Computed values

formula; symmetry; system; theory; remark; result
Be2CdZnSe4; Cm; -; revPBE+D3; -; m_h* (harmonic average over directions) 0.381 m_e
AgScP₂S₆; P3̄1c; sheet, thickness of 2 layers; r²SCAN; doubtful: the k-points may have missed a band edge, or a crossing of bands; m_h* (harmonic average over directions) 1.979 m_e
GaIn₄P₅; Imm2; -; PBEsol; -; "m_h* (harmonic average over directions) 0.132 m_e; Hill-averaged shear modulus G_H 35.35 GPa; Young's modulus (Voigt–Reuss–Hill average) 90.67 GPa"
Pd4Te3SeS4; P1; -; PBEsol; -; m_h* (harmonic average over directions) 0.907 m_e
SnZrGe₄Si₂O₁₆; Cm; -; TASK; -; m_h* (harmonic average over directions) 1.438 m_e
Zn₂MgCdO₄; Pm; -; PBE; -; m_h* (harmonic average over directions) 0.587 m_e
Ti4Pt4Si3Ge; P-43m; -; PBEsol; -; "m_h* (harmonic average over directions) 0.725 m_e; Hill-averaged shear modulus G_H 71.43 GPa; Young's modulus (Voigt–Reuss–Hill average) 188.8 GPa; frequency of the highest optical mode at Γ in the computed cell 361.5 cm⁻¹; ΔE_mix vs. F4̄3m TiPtGe and F4̄3m TiPtSi -0.775 meV/atom; Poisson's ratio (Hill) 0.322"
Al₂Ga₂Sb₃As; Fmm2; -; PBEsol+D3(BJ); doubtful: the gap is so narrow that the bands may be inverted; m_h* (harmonic average over directions) 0.078 m_e